Computed values

[DFT (PBE)] NiAl2 (space group Immm): density of states N(E) averaged over approximately EF ± 0.2 eV = 0.266 states/eV per atom, average vF = 7.721 10⁵ m/s
[DFT (PBE)] MoSiC2 (space group R3m), (10-10) biaxial strain, ε = -1.2%: density of states N(E) averaged over approximately EF ± 0.2 eV = 0.407 states/eV per atom, average vF = 2.971 10⁵ m/s, E(ε) − E(0) = 4.395 meV/atom, average in-plane normal stress (+ tensile, − compressive) = -4.878 GPa
[SCAN] PtPdSi2 (space group Pmn2_1), (100) biaxial strain, ε = +1.6%: density of states N(E) averaged over approximately EF ± 0.2 eV = 0.237 states/eV per atom
[WC+SOC] TiMoCo6 (space group P-6m2): density of states N(E) averaged over approximately EF ± 0.2 eV = 0.916 states/eV per atom
[revPBE] hexagonal diamond Sn (space group P6_3/mmc) (remark: doubtful): density of states N(E) averaged over approximately EF ± 0.2 eV = 0.041 states/eV per atom
[r2SCAN meta-GGA] PbGe (space group P6_3mc), (11-20) biaxial strain, ε = +1.5%: density of states N(E) averaged over approximately EF ± 0.2 eV = 0.122 states/eV per atom, E(ε) − E(0) = 3.386 meV/atom, average in-plane normal stress (+ tensile, − compressive) = 1.250 GPa
[DFT (PBEsol)] WNbSb2 (space group P-6m2): density of states N(E) averaged over approximately EF ± 0.2 eV = 0.724 states/eV per atom, average vF = 3.316 10⁵ m/s
[PBE+rVV10L] PdNi3Ge2Si2 (space group Pm), (100) biaxial strain, ε = +2.4%: density of states N(E) averaged over approximately EF ± 0.2 eV = 0.336 states/eV per atom, average in-plane normal stress (+ tensile, − compressive) = 4.861 GPa
[DFT-LDA] ZrNi3 (space group Pm-3m) (remark: doubtful: the average over energy may be far from the value at the Fermi level itself, and can even change the other way): density of states N(E) averaged over approximately EF ± 0.2 eV = 0.997 states/eV per atom, average vF = 1.247 10⁵ m/s
[DFT-LDA] TiNbAlC (space group P-3m1), uniaxial strain ∥ [1-100]: +1.2% (remark: doubtful: the k-mesh, or the interpolation on it, may be too coarse): density of states N(E) averaged over approximately EF ± 0.2 eV = 0.302 states/eV per atom
[DFT (PBEsol)] NiAs-type NiS, input structure in space group P-3m1: density of states N(E) averaged over approximately EF ± 0.2 eV = 0.661 states/eV per atom, average vF = 3.347 10⁵ m/s
[DFT (PBEsol)] MnPtNi6 (space group P4/mmm): density of states N(E) averaged over approximately EF ± 0.2 eV = 1.579 states/eV per atom, spin polarization near the Fermi level = -31.13 %, maximum local spin moment = 3.097 μ_B
[DFT (PBE)] GeSi3 (space group C2) (remark: doubtful): density of states N(E) averaged over approximately EF ± 0.2 eV = 0.104 states/eV per atom
[DFT-LDA] CoPt2Ni (space group Cmmm): density of states N(E) averaged over approximately EF ± 0.2 eV = 1.385 states/eV per atom, average vF = 2.853 10⁵ m/s, spin polarization near the Fermi level = -49.94 %, maximum local spin moment = 1.747 μ_B
[DFT-LDA] In2PSb (space group R3m), lattice parameters set to In2AsSb values: density of states N(E) averaged over approximately EF ± 0.2 eV = 0.059 states/eV per atom
[DFT (PBE)] LaCu2 (space group P6/mmm): density of states N(E) averaged over approximately EF ± 0.2 eV = 0.609 states/eV per atom, average vF = 5.429 10⁵ m/s
[DFT (PBEsol)] Mg2AgSn2 (space group I4_1/amd), (100) in-plane biaxial strain of +2.25%, no out-of-plane cell relaxation: density of states N(E) averaged over approximately EF ± 0.2 eV = 0.434 states/eV per atom, average in-plane normal stress (+ tensile, − compressive) = 2.412 GPa
[AM05] Nb3Sb (space group Pm-3n) (remark: doubtful): density of states N(E) averaged over approximately EF ± 0.2 eV = 0.458 states/eV per atom
[DFT (PBEsol)] HfVH3 (space group Cmcm): density of states N(E) averaged over approximately EF ± 0.2 eV = 0.521 states/eV per atom, spin polarization near the Fermi level = 23.02 %, maximum local spin moment = 0.725 μ_B
[r²SCAN+rVV10] Fe4Co3Mn (space group Im-3m): density of states N(E) averaged over approximately EF ± 0.2 eV = 0.421 states/eV per atom, spin polarization near the Fermi level = -21.66 %, maximum local spin moment = 2.911 μ_B
[DFT (PBE)] Fe2Pt3 (space group I4/mmm), lattice parameters set to Fe2Ni3 values: density of states N(E) averaged over approximately EF ± 0.2 eV = 0.988 states/eV per atom, maximum local spin moment = 2.256 μ_B
[LDA+SOC] CsCl-type IrAl (remark: doubtful): density of states N(E) averaged over approximately EF ± 0.2 eV = 0.240 states/eV per atom
[TPSS] W3Pt2Si4 (space group C2/m): density of states N(E) averaged over approximately EF ± 0.2 eV = 0.493 states/eV per atom
[DFT (PBE)] rock-salt InSb (space group Fm-3m), uniaxial strain ∥ [111]: +0.5% (remark: doubtful: the k-mesh, or the interpolation on it, may be too coarse): density of states N(E) averaged over approximately EF ± 0.2 eV = 0.620 states/eV per atom, average vF = 9.976 10⁵ m/s
[DFT (PBE)] Pt3PdGeSi3 (space group Pm), +3% biaxial strain in the (010) plane, other dimensions held: density of states N(E) averaged over approximately EF ± 0.2 eV = 0.285 states/eV per atom, E(ε) − E(0) = 27.62 meV/atom, average in-plane normal stress (+ tensile, − compressive) = 8.623 GPa
[DFT (PBE)] WAl (space group Cmmm): density of states N(E) averaged over approximately EF ± 0.2 eV = 0.463 states/eV per atom, average vF = 6.780 10⁵ m/s
[r²SCAN+rVV10] W2TiGeSi5 (space group I4mm), (001) biaxial strain, ε = +1%: density of states N(E) averaged over approximately EF ± 0.2 eV = 0.226 states/eV per atom
[DFT-LDA] Zr5Nb3 (space group Pm): density of states N(E) averaged over approximately EF ± 0.2 eV = 1.280 states/eV per atom
[PW91] PdAu5Sn2 (space group Pmm2): density of states N(E) averaged over approximately EF ± 0.2 eV = 0.288 states/eV per atom
[SCAN] Ga3BSb4 (space group R3m): density of states N(E) averaged over approximately EF ± 0.2 eV = 0.037 states/eV per atom
[GFN1-xTB (tight binding)] NbWS2Se2 (space group P3m1): density of states N(E) averaged over approximately EF ± 0.2 eV = 0.764 states/eV per atom
[r2SCAN meta-GGA] Cu3Au-type MnZn3, lattice parameters set to VZn3 values: density of states N(E) averaged over approximately EF ± 0.2 eV = 0.472 states/eV per atom, average vF = 6.523 10⁵ m/s, spin polarization near the Fermi level = -43.08 %, maximum local spin moment = 3.536 μ_B [experimental value: unstrained MnZn3 (α): ordered moment 2.5 μB (for Mn, neutron diffraction)]